{"formula": "Si-N bond breaking in silicon nitride (modeled by the cluster Si(NH2)3-NHSiH3) by H2O with assistance from F⁻ in aqueous solution", "case": "3 further explicit waters, etchant at 1 mol/L, associative path", "xc": "ωB97M-V/C-PCM//B3LYP-D4", "remark": "this method missed its lab check; in ωB97M-V/SMD it lies below a neighboring minimum, so is no barrier from that side", "Gibbs free energy of TS3 (H transfer) relative to the separated reactants at 25 °C [kJ/mol]": 60.2, "fourth transition-state free energy with respect to infinitely separated reactants (silicon–nitrogen bond cleavage, 25 °C) [kJ/mol]": 54.3}